intermetallic TiMo2Al2 [P4/mbm] was studied in rev-vdW-DF2, where its calculated Eg equals 0.0 eV. Within DFT (PBEsol), As incorporated on the O sublattice in spinel Mg2VO4 (1 of 16 replaced) is found to have a density of states N(E) averaged over approximately EF ± 0.4 eV of 0.291 states/eV per atom, a spin polarization near EF of 96.69 %, a total spin magnetic moment of the cell of 3 μ_B and a highest spin magnetic moment among all atomic sites of 0.976 μ_B.